Calculated properties

* diamond cubic Si (Fd-3m), C on Si's site next to interstitial H, charge 0, spin 1/2, about C3v symmetry, nucleus: Si with 4 Si at 2.31 to 2.35 Å, 2.31 Å from the atom with the most spin, mean of 3 alike: r²SCAN on HSE06 geometries net spin within the atom's Voronoi cell 0.013 electrons
* bare C54-TiSi2(001), etch step HCl(g) → Cl (on 1 Ti) + H (on 1 Si and 1 Ti) (HCl breaking its H-Cl bond), 1.57 nm² supercell: RPBE//r²SCAN+rVV10 (remark: not checked against measurements; the surface is metastable, as it has a lower form) E(TS) − E(adsorbed state) 0.01 eV, transition state energy with respect to the separated reactants -0.09 eV, activation energy of the reverse reaction 1.35 eV
* amorphous SiO2 with 4.1 Si-CH3 per nm², etch step (*O)3Si(CH3) + HF(g) + H2O(g) → (*O)3SiF + CH4(g) + H2O(g) (HF replacing CH3, with H2O as the proton's relay), initial bond lengths at one Si site: Si–O 1.62, 1.64, 1.67 Å, Si–C 1.85 Å, cell area 1.45 nm²: ωB97M-V//r²SCAN+rVV10 with a CCSD(T) cluster correction (remark: r2SCAN+rVV10 missed its lab check on barriers; a lower path may exist; may include the release of crowding strain; one patch of a glass that a learned potential made; one site of one small amorphous model) E(TS) − E(adsorbed state) 2.53 eV, transition state energy with respect to the separated reactants 1.64 eV, E_a,rev (from the adsorbed products) 3.68 eV
* InGaZnO4 in the amorphous phase, O atom (bonded to 2 In, 1 Ga and 1 Zn; 3.98 Å from the defect) at interstitial H (charge +1; as a hydroxyl; nearest metals Zn at 2.2 Å, In at 2.6 Å, Ga at 2.7 Å, In at 2.8 Å and Ga at 2.9 Å): HSE06 on r²SCAN geometries (remark: such values missed their lab check; a learned potential made the glass) NQCC C_Q for ¹⁷O 3.23 MHz
* NH2/NH-terminated amorphous Si3N4 (4.3 NH2/nm², 4.3 NH/nm²), trichloro(propyl)silane adsorbed, lateral cell area 1.16 nm², under 10 Pa of gas: transition-state theory on rev-vdW-DF2//r²SCAN+rVV10 (remark: not checked against measurements; one patch of a glass that a learned potential made; the slab has a lower form) log10 of the equilibrium fractional coverage by the intact molecule at 250 °C, ignoring reactions -8.4
* free-standing (101) slab of polar orthorhombic (Pca21) Hf0.5Zr0.5O2 with 8 cation layers, polar along c, Hf and Zr ordered in alternate layers, positive face with 4 adsorbed H2O minus 1 H⁺, negative face with 4 adsorbed H2O plus 1 H⁺, all per 37 Å²: r²SCAN+rVV10 (remark: not checked against measurements; some molecules are loosely bound and turn easily; sensitive to the arrangement of H; the k-mesh can miss a band edge) bulk-referenced electron affinity (positive polarization face) 1.79 eV, bulk-referenced electron affinity (negative polarization face) 0.46 eV
* electron attachment to an isolated TiH3(SH) molecule with dissociation into neutral TiH3 and the SH⁻ anion: PBE0-D3(BJ)//ωB97X-D3(BJ) (remark: not checked against measurements) reaction threshold energy from thermochemistry at 0 K 1.01 eV
* Ni on Mo's site in free-standing monolayer 2H-MoS2: HSE06 hybrid DFT (remark: the spin is unsure; such sites, shapes and spins missed their lab check) total spin magnetisation (q = +1) 1 Bohr magnetons, total spin magnetisation (q = -2) 4 Bohr magnetons
* Ni(MeCp)2 adsorbed on bare Cu(111), intact molecule, surface coverage 1.14 nm^-2: vdW-DF2 (remark: the same calculation in r2SCAN+rVV10 missed its lab check) adsorbate binding energy E_b (more negative = stronger binding) -0.66 eV
* aqueous-phase scission of the indium–nitrogen bond in InCl2(H2O)-NH2 (a molecular model for InN) by HBr, 3 more waters included explicitly, 1 mol dm⁻³ etchant with its components already associated, metal first takes up the new ligand: B3LYP-D4/C-PCM (remark: this method missed its lab check; the metal has fewer neighbors than in many solids, so may react far more easily than its film; the metal may hold too few waters; ωB97M-V's barriers on metals are below measured ones) rise in G at 25 °C evaluated between the same two points as the ωB97M-V barrier 52.6 kJ/mol
* the reaction Si(CH3)(OC(CH3)(CHC(CH3)(O)))* → acac* + SiCH3* on Ir(111), acac: acetylacetonate: optB88-vdW//rev-vdW-DF2 (remark: not checked against measurements) surface reaction energy ΔE, each adsorbate in its own cell 0.28 eV
* Ga2O3 in the amorphous phase, Ga atom (bonded to 5 O and 1 H; to 5 O without the defect; 2.08 Å from the defect) at an O vacancy holding two H (charge 0; as two H on metals; the missing O was bonded to 3 Ga; nearest metals Ga at 1.7 Å, Ga at 1.9 Å, Ga at 2.1 Å, Ga at 2.9 Å and Ga at 3.2 Å): HSE06 on r²SCAN geometries (remark: such values missed their lab check; a learned potential made the glass) ⁷¹Ga quadrupole coupling constant (C_Q) -10.5 MHz
* clean MgO(100), Si atom (in C3H9Si; bonded to 3 C, and to O of the surface) of reacted SiMe3Cl (split into C3H9Si (on O) and Cl (on Mg)), 0.71 nm⁻² coverage: PBEsol ΔSCF on r²SCAN+rVV10 geometries (remark: its lab check passed, but had no case like this; other products may be lower) Si 2p3/2 binding energy (referenced to the vacuum level of the adsorbate-free surface, calibrated to one measured line) 105.51 eV
* a C vacancy with 4 N in place of 4 Si beside it near the interface of SiO2 on the polar faces of 4H-SiC, 3.8 Å into the 4H-SiC from interface 1, the Si face, (0001), of 4H-SiC against SiO2: HSE06 hybrid DFT (remark: one site in one model; shallow levels aren't counted; includes a wider rearrangement of the stack) stable charge state at the VBM of 4H-SiC 3 e, defect charge state with the Fermi level at the conduction band edge of 4H-SiC -1 e
* InMe3 adsorbed on bare α-Al2O3(0001), coverage 0.73 per nm², reacted: split into InCH3 (on O) and 2 × CH3 (on Al), 2 In-C bonds opened: rev-vdW-DF2//r²SCAN+rVV10 (remark: not checked against measurements; other products may be lower) reaction energy for chemisorption from the gas, with reaction at the surface (negative = exothermic) -2.88 eV
* hexagonal Co (P63/mmc, #194), [2-1-10] tensile test at a constant confining pressure of 8 GPa, other stresses relaxed, stress and strain measured from the hydrostatically compressed state: GGA-PBEsol separation of the neighboring cobalt atoms pulled apart most under tensile loading to 0% strain 2.433 Å, separation of the neighboring cobalt atoms pulled apart most under tensile loading to 1% strain 2.457 Å, separation of the neighboring cobalt atoms pulled apart most under tensile loading to 2.5% strain 2.494 Å, separation of the neighboring cobalt atoms pulled apart most under tensile loading to 5% strain 2.555 Å, separation of the neighboring cobalt atoms pulled apart most under tensile loading to 6.2% strain 2.585 Å, separation of the neighboring cobalt atoms pulled apart most under tensile loading to 7.5% strain 2.615 Å
* monoclinic (P21/c) HfO2 with Al on 12.5% of the cation sites and compensating vacancies on 3.12% of the O sites, clamped to the polar phase's (001) plane at -2% biaxial strain, in its own lowest orientation, one quasi-random Hf28Al4O62 cell: DFT-LDA (remark: not checked against measurements) minimum pseudocubic lattice parameter 4.838 Å, second-longest pseudocubic lattice parameter 5.079 Å, longest pseudocubic lattice parameter 5.214 Å
* clean RuAl(110), O atom (bonded to H and C, and to Ru of the surface) of intact adsorbed MeOH, 1.00 nm⁻² coverage: RPBE ΔSCF on r²SCAN+rVV10 geometries (remark: its lab check passed, but had no case like this) O 1s binding energy (referenced to the Fermi level, calibrated to one measured line) 533.33 eV
* cubic CoSi2 (Fm-3m, #225), freestanding 3.07-nm-thick (111)-oriented thin film, atomic layers: 30, termination: Si on Co (both surfaces), as-cut outer layer spacing: 0.77 Å: r2SCAN meta-GGA relaxed interlayer distance between layers 1 and 2 from the top 0.653 Å, relaxed interlayer distance between layers 2 and 3 from the top 0.770 Å, relaxed interlayer distance between layers 3 and 4 from the top 1.519 Å
* isolated neutral Ne–Si atom pair, lowest state found, E(AB) − E(A) − E(B): scalar-relativistic ωB97M-V (remark: not checked against measurements) potential energy of interaction with the atoms 0.8 Å apart 86.31 eV, potential energy of interaction with the atoms 0.9 Å apart 50.66 eV, potential energy of interaction with the atoms 1 Å apart 30.39 eV, potential energy of interaction with the atoms 1.1 Å apart 18.70 eV, potential energy of interaction with the atoms 1.2 Å apart 11.83 eV, potential energy of interaction with the atoms 1.3 Å apart 7.700 eV
* clean Mo(110), reaction MoO2(acac)2 → C10H13MoO6* + H* (by C-H scission; MoO2(acac)2 = bis(acetylacetonato)dioxomolybdenum) at a full inhibitor layer of butanethiol (bound by BuSH → C4H9S* + ½ H2; 5.9 per nm²), less one molecule per cell,, lateral cell area 1.54 nm², under 10 Pa of gas: transition-state theory on r²SCAN+rVV10 (remark: not checked against measurements; an unconfirmed saddle; with estimated vibrations) Arrhenius activation energy at 250 °C, relative to the adsorbed state 1.30 eV, log10 of the attempt frequency for reaction from the adsorbed state in s⁻¹ at 250 °C 9.4, log10 of the forward rate constant from the adsorbed state (s⁻¹) at 250 °C -3.1, log10 of the reaction probability at 250 °C -14.4
* Co(CH3C(O)CHC(CH2)O) adsorbed on Co/Si-terminated CoSi(100): rev-vdW-DF2 (remark: this method missed its lab check) formation energy relative to Co(s), CH4(g), H2O(g) and H2(g) 4.64 eV
* the reaction cyclo[C(CHCH3)CHCHCHCHCH]* + O* → cyclo[C(CHCH2)CHCHCHCHCH]* + OH* on Ru(0001): harmonic transition-state theory on rev-vdW-DF2 (remark: this method missed its lab check on barriers) lg(k_f/s⁻¹) at 200 °C, site-normalised, unit coverages -2.7, lg(k_f/s⁻¹) at 300 °C, site-normalised, unit coverages -0.1, lg(k_f/s⁻¹) at 400 °C, site-normalised, unit coverages 1.8, log10 of the site-normalized backward rate constant in s⁻¹ at unit coverages, 300 °C 2.6
* isolated neutral Sb–Lu atom pair, lowest state identified, negative values mean the lutetium end is negative: scalar-relativistic r²SCAN μ at 0.4 Å separation 3.08 D, μ at 0.45 Å separation 1.75 D, μ at 0.5 Å separation 3.80 D, μ at 0.6 Å separation 5.24 D, μ at 0.7 Å separation 5.13 D, μ at 0.8 Å separation 5.87 D
* Al(C2H5)3Cl(a) → Al(C2H5)3(a) + Cl(a) on IrAl(110)-Al/Ir: RPBE//rev-vdW-DF2 (remark: this method puts whole depositions too far uphill; a bond is so stretched that an adsorbate may be little more than its pieces) surface reaction energy ΔE, each adsorbate in its own cell -0.48 eV
* the reaction C2H5* → CH3CH* + H* on Si-terminated IrSi(011) (axes b < a < c): rev-vdW-DF2 TS C···H distance (bond cleavage) 1.67 Å, imaginary frequency of the transition state (magnitude, rigid slab) 644 cm-1, total net Bader charge of the adsorbed species in the TS geometry -0.62 e, ZPE difference between transition state and initial state -0.13 eV
* an O vacancy with added N near the interface of amorphous SiO2 on amorphous InGaZnO4, 1.3 Å into the amorphous InGaZnO4 from interface 1: HISS (remark: one site in one model; the glass itself may hold the carrier; the same calculation in HSE06 missed its lab check) E(0/-1) − E_V, with E_V of amorphous InGaZnO4 2.83 eV
* decomposition of adsorbed AlH(N(CH3)2) to adsorbed Al(N(CH3)2) and an adsorbed hydrogen atom on the Al/Sc-terminated (111) surface of Al3Sc: rev-vdW-DF2 (remark: this method missed its lab check) E_a from the adsorbed reactant 0.58 eV
* an adlayer of atomic Al on Al-terminated Ni2Al3(10-11), 1.21 nm² cell: rev-vdW-DF2 surface work function at 0.8 adsorbates/nm² 4.04 eV, average QTAIM (Bader) charge per adsorbate at 0.8 nm⁻² -0.04 e, surface work function at 2.5 adsorbates/nm² 4.20 eV, average QTAIM (Bader) charge per adsorbate at 2.5 nm⁻² -0.05 e, surface work function at 4.1 adsorbates/nm² 4.26 eV, average QTAIM (Bader) charge per adsorbate at 4.1 nm⁻² -0.04 e
* S_Al substitutional defect at the RuAl(110)/Ti(0001) coincidence-lattice interface, solute coverage 1 atom per 1.26 nm², 10:18 coincidence cell, 5.3° rotation, Ti strained -2.2% and -4.2%: GGA-PBEsol (remark: the same calculation in r2SCAN missed its lab check; an idealized interface, with no sites tried inside the Ti; the conductor would break within itself first) Rice-Wang change in cleavage work per impurity atom (negative when embrittling), impurity left on the Ti side of the cleaved interface -0.75 eV
* amorphous In-Ga-Zn oxide (In:Ga:Zn = 4:2:3), O atom (bonded to 2 In and 2 Zn; 3.64 Å from the defect) at interstitial H (charge -1; as a hydroxyl; nearest metals Ga at 2.4 Å, Zn at 2.6 Å, Zn at 2.8 Å, In at 2.9 Å and Ga at 3.0 Å): r2SCAN meta-GGA (remark: not checked against measurements; a learned potential made the glass; metals trap two of the electrons, and in HSE06 such forms are almost never as stable as charge +1; without the cell's charged background, about 0.2 eV higher per unit of positive charge; with the core hole its sign may differ) initial-state oxygen 1s core-electron binding energy minus its mean value in the film without defects -0.34 eV, O 1s binding energy shift in the initial-state approximation, relative to the same atom without the defect 0.03 eV
* MeSH adsorbed on bare β-Mo2N(001), intact molecule, surface coverage 0.69 nm^-2: r²SCAN+rVV10 (remark: the surface is metastable, as it has a lower form; at best metastable, as a reacted form is lower in r2SCAN+rVV10) shortest bond length between an S atom of the adsorbate and an Mo atom of the surface 2.50 Å, largest Δd(S-C) on adsorption 0.010 Å, largest Δd(S-H) on adsorption 0.008 Å, largest Δd(C-H) on adsorption 0.005 Å